Calculated properties

1. a-SiO2 surface with OH coverage of 4.1 nm⁻², etch step (*O)3SiCl + HCl(g) → (*O)2SiCl2 + *OH (HCl breaking the Si-O back bond), Si site with initial Si-O bond lengths of 1.61, 1.62 and 1.64 Å and Si-Cl of 2.04 Å, cleavage of the 1.64 Å bond, 1.45 nm² surface cell: transition-state theory on r2SCAN+rVV10 (remark: this method missed its lab check on barriers; one patch of a glass that a learned potential made; one site of one small amorphous model; the reference surface relaxed to a lower form; the surface is metastable, as it has a lower form) log10 of the rate of crossing the barrier in s⁻¹ (from the gas at 1 Torr, per free site, 25 °C) -13.6, log10 of the rate of crossing the barrier in s⁻¹ (from the gas at 1 Torr, per free site, 250 °C) -6.9, log10 of the rate of crossing the barrier in s⁻¹ (from the gas at 1 Torr, per free site, 600 °C) -3.2, log10 of the rate constant of crossing the barrier in s⁻¹ (from the adsorbed state, 25 °C) -10.9, log10 of the rate constant of crossing the barrier in s⁻¹ (from the adsorbed state, 250 °C) -1.2, log10 of the rate constant of crossing the barrier in s⁻¹ (from the adsorbed state, 600 °C) 3.9
2. H-covered Si(001)-2×1, with one Ge atom just under the site, reaction GeH4(g) + H* → GeH3* + H2(g) (exchange with a surface group; the molecule's Ge atom gives one of its own H atoms to the leaving group, and takes the surface's) at a surface Si atom, 2.36 nm² cell: transition-state theory on RPBE//r2SCAN+rVV10 (remark: not checked against measurements; a lower path may exist) log10 of the rate of crossing the barrier in s⁻¹ (from the gas at 1 Torr, per free site, 400 °C) -11.5, log10 of the rate of crossing the barrier in s⁻¹ (from the gas at 1 Torr, per free site, 600 °C) -7.6, log10 of the rate of crossing the barrier in s⁻¹ (from the gas at 1 Torr, per free site, 800 °C) -5.2, log10 of the rate of crossing the barrier in s⁻¹ (from the gas at 1 Torr, per free site, 1000 °C) -3.5
3. Cl-passivated Si(111), reaction GeCl2(g) + Cl* → GeCl3* (insertion in a surface bond) at a surface Si atom, lateral cell size 1.15 nm²: transition-state theory on RPBE//r2SCAN+rVV10 (remark: not checked against measurements) log10 of the rate of crossing the barrier in s⁻¹ (from the gas at 1 Torr, per free site, 400 °C) -16.9, log10 of the rate of crossing the barrier in s⁻¹ (from the gas at 1 Torr, per free site, 600 °C) -12.8, log10 of the rate of crossing the barrier in s⁻¹ (from the gas at 1 Torr, per free site, 800 °C) -10.2, log10 of the rate of crossing the barrier in s⁻¹ (from the gas at 1 Torr, per free site, 1000 °C) -8.4
4. amorphous Si3N4 surface terminated with 4.3 NH2 and 4.3 NH per nm², etch step (*N)2Si(OH)2 + H2O(g) → (*N)Si(OH)3 + *NH (H2O breaking the Si-N back bond; once the site has reacted with 1 H2O), Si center, neighbors before reaction O (1.63 Å), O (1.66 Å), N (1.75 Å) and N (1.79 Å), scission of the 1.75 Å bond, 1.16 nm² cell: transition-state theory on RPBE//r2SCAN+rVV10 (remark: r2SCAN+rVV10 missed its lab check on barriers; its edge-sharing tetrahedra may be unusually reactive; one patch of a glass that a learned potential made; one site of one small amorphous model; the surface is metastable, as it has a lower form) log10 of the rate of crossing the barrier in s⁻¹ (from the gas at 1 Torr, per free site, 25 °C) -28.0, log10 of the rate of crossing the barrier in s⁻¹ (from the gas at 1 Torr, per free site, 250 °C) -15.5, log10 of the rate of crossing the barrier in s⁻¹ (from the gas at 1 Torr, per free site, 600 °C) -8.7
5. hydrogen-passivated Ge(100)-2×1 surface with one hydrogen atom on each dimer atom, etch step (*Ge)2(*GeH)GeH + CF2(g) → (*Ge)2GeH-CF2-*GeH (CF2 inserting into the Ge-Ge dimer bond), 1.28 nm² slab model: transition-state theory on rev-vdW-DF2//r2SCAN+rVV10 (remark: r2SCAN+rVV10 missed its lab check on barriers) log10 of the rate of crossing the barrier in s⁻¹ (from the gas at 1 Torr, per free site, 25 °C) -5.6, log10 of the rate of crossing the barrier in s⁻¹ (from the gas at 1 Torr, per free site, 250 °C) -2.6, log10 of the rate of crossing the barrier in s⁻¹ (from the gas at 1 Torr, per free site, 600 °C) -0.9, log10 of the rate constant of crossing the barrier in s⁻¹ (from the adsorbed state, 25 °C) 2.4, log10 of the rate constant of crossing the barrier in s⁻¹ (from the adsorbed state, 250 °C) 6.2
6. OH-terminated amorphous InGaZnO4 (6.9 OH/nm²), reaction O-Ti(NMe2)3* + H2O → O-Ti(NMe2)2(OH)* + HNMe2 (co-reactant's ligand exchange; following O-H* + Ti(NMe2)4 → O-Ti(NMe2)3* + HNMe2; the grafted Ti is bonded to two O of the surface), lateral cell area of 1.16 nm²: transition-state theory on RPBE//r2SCAN+rVV10 (remark: r2SCAN+rVV10 missed its lab check on barriers; a higher saddle may lie on the way; one patch of a glass that a learned potential made; the products lie above the transition state) log10 of the rate of crossing the barrier in s⁻¹ (from the gas at 1 Torr, per free site, 200 °C) -3.6, log10 of the rate of crossing the barrier in s⁻¹ (from the gas at 1 Torr, per free site, 300 °C) -2.7, log10 of the rate of crossing the barrier in s⁻¹ (from the gas at 1 Torr, per free site, 400 °C) -2.1, log10 of the rate constant of crossing the barrier in s⁻¹ (from the adsorbed state, 100 °C) 2.0, log10 of the rate constant of crossing the barrier in s⁻¹ (from the adsorbed state, 200 °C) 4.1, log10 of the rate constant of crossing the barrier in s⁻¹ (from the adsorbed state, 300 °C) 5.5
7. amorphous Al2O3 with 7.2 F per nm², etch step *AlF2 + HF(g) → *AlF2-F + H (on 1 O) (HF splitting its H-F bond), at a site with one Al that starts bonded to F at 1.65, F at 1.72, O at 1.79 and O at 1.82 Å, 1.11 nm² cell: transition-state theory on HSE06-D3(BJ)//r2SCAN+rVV10 (remark: not checked against measurements; a higher saddle may lie on the way; a lower path may exist; one patch of a glass that a learned potential made; one site of one small amorphous model; the surface is metastable, as it has a lower form) log10 of the rate of crossing the barrier in s⁻¹ (from the gas at 1 Torr, per free site, 250 °C) 1.5, log10 of the rate of crossing the barrier in s⁻¹ (from the gas at 1 Torr, per free site, 600 °C) 1.9, log10 of the rate constant of crossing the barrier in s⁻¹ (from the adsorbed state, 25 °C) -3.5, log10 of the rate constant of crossing the barrier in s⁻¹ (from the adsorbed state, 250 °C) 3.4, log10 of the rate constant of crossing the barrier in s⁻¹ (from the adsorbed state, 600 °C) 7.2
8. stepped 4H-SiC(0001) surface with bilayer steps, H-terminated except at the reaction site, reaction C2H2(g) → C2H2* (addition to dangling bonds; one C atom bonds to each site) at an atom of a step's edge and a top atom bonded to it (bare C and bare Si), lateral cell area of 2.62 nm²: transition-state theory on r2SCAN+rVV10 (remark: this method missed its lab check on barriers) log10 of the rate of crossing the barrier in s⁻¹ (from the gas at 1 Torr, per free site, 1100 °C) 4.6, log10 of the rate of crossing the barrier in s⁻¹ (from the gas at 1 Torr, per free site, 1350 °C) 4.4, log10 of the rate of crossing the barrier in s⁻¹ (from the gas at 1 Torr, per free site, 1600 °C) 4.3, log10 of the rate constant of crossing the barrier in s⁻¹ (from the adsorbed state, 1100 °C) 12.1, log10 of the rate constant of crossing the barrier in s⁻¹ (from the adsorbed state, 1350 °C) 12.1, log10 of the rate constant of crossing the barrier in s⁻¹ (from the adsorbed state, 1600 °C) 12.1
9. otherwise H-covered Si(001)-2×1, with one Sb atom in the nearest like top site that isn't bonded to the site, reaction SiHCl3(g) → SiHCl2* + Cl* (dissociative adsorption) at the two atoms of one dimer (bare Si and bare Si), no H on Sb, 2.36 nm² cell: transition-state theory on RPBE//r2SCAN+rVV10 (remark: r2SCAN+rVV10 missed its lab check on barriers) log10 of the rate of crossing the barrier in s⁻¹ (from the gas at 1 Torr, per free site, 400 °C) -2.6, log10 of the rate of crossing the barrier in s⁻¹ (from the gas at 1 Torr, per free site, 600 °C) -1.7, log10 of the rate of crossing the barrier in s⁻¹ (from the gas at 1 Torr, per free site, 800 °C) -1.1, log10 of the rate of crossing the barrier in s⁻¹ (from the gas at 1 Torr, per free site, 1000 °C) -0.6